When atomic chlorine adsorbed on the (111) surface of Al in No. 225 (stepped (332) slab, no reconstruction, step type: B (close-packed, triangular microfacet), terrace width: 13.1 Å, coverage: 1 Cl per 8.5 Å of step, site: step, bonded neighbors: 1 edge Al) is calculated with RPBE on rescaled PBEsol geometries (remark: not checked against measurements), the relative energy ΔE with respect to the most favorable terrace site is -0.36 eV.
We ran rev-vdW-DF2 on the reaction SiH2I2* → SiHI2* + H* on Si-terminated NbSi2(10-12) precovered with 5.2 I per nm² (1.53 nm² cell) (remark: this method missed its lab check on clean surfaces' barriers; the surface itself rearranges; any barrier to entering the layer is left out) and found that its TS energy vs. gas-phase reactant is -0.02 eV.
We ran HSE06 on r2SCAN+rVV10 geometries on perovskite SrZrO$_{3}$ with 2 substitutional Nb_Zr and 1 V_Sr in 8 formula units (lowest-energy configuration found, zero stress, space group P1) (remark: not checked against measurements) and found that its theoretical E$_{g}$ is 4.6 eV.
When a top Al atom (originally bonded to 6 F) carrying 1 acac (the surface has 1 F fewer) on α-AlF3(01-12) at its sixfold site (1.92 nm² cell) is calculated with r2SCAN+rVV10, the atomic charge of Al from Bader analysis is 2.66 e, the net Bader charge of all ligands is -0.81 e, the displacement of the Al atom away from the surface is -0.07 Å, the shortest bond length between the Al atom and the surface is 1.79 Å and the number of bonds still linking the Al atom to the surface is 5.